First-principles data

delafossite CuGaO2 in R-3m
functional: r2SCAN meta-GGA
enthalpy of formation: -1.54 eV atom⁻¹